compound & case & theory & remark & result \\
\hline
isolated system of one neutral nickel atom and one neutral cadmium atom & lowest state found, V(r)/(Z_1Z_2e²/4πε_0r) & scalar-relativistic r²SCAN & not checked against measurements & screening function (1.3 Å apart) 0.00258; screening function (1.4 Å apart) 0.00176; screening function (1.5 Å apart) 0.00118; screening function (1.6 Å apart) 0.000787; screening function (1.8 Å apart) 0.000326; screening function (2 Å apart) 7.56e-05 \\
isolated system of one neutral sulfur atom and one neutral tantalum atom & lowest state found, V(r)/(Z_1Z_2e²/4πε_0r) & scalar-relativistic r²SCAN & not checked against measurements; lacks spin-orbit coupling, which matters here & screening function (0.9 Å apart) 0.0106; screening function (1 Å apart) 0.00734; screening function (1.1 Å apart) 0.00511; screening function (1.2 Å apart) 0.00352; screening function (1.3 Å apart) 0.00237; screening function (1.4 Å apart) 0.00145 \\
isolated system of one neutral magnesium atom and one neutral bismuth atom & lowest state found, V(r)/(Z_1Z_2e²/4πε_0r) & scalar-relativistic r²SCAN & not checked against measurements & screening function (0.25 Å apart) 0.164; screening function (0.3 Å apart) 0.127; screening function (0.35 Å apart) 0.100; screening function (0.4 Å apart) 0.0803; screening function (0.45 Å apart) 0.0648; screening function (0.5 Å apart) 0.0526 \\
isolated system of one neutral technetium atom and one neutral lanthanum atom & lowest state found, V(r)/(Z_1Z_2e²/4πε_0r) & scalar-relativistic r²SCAN & not checked against measurements & screening function (0.8 Å apart) 0.0147; screening function (0.9 Å apart) 0.0104; screening function (1 Å apart) 0.00718 \\